Calculated properties

[r2SCAN+DMFT at 600 K with a fixed double counting, paramagnetic] Fe2Pd (Fd-3m), double counting: fixed, kelvin: 600: paramagnet's gap by DMFT = 0.0 eV, paramagnet's largest lasting local moment along one axis by DMFT = 2.07 μB, largest instantaneous local moment along one axis by DMFT = 2.50 μB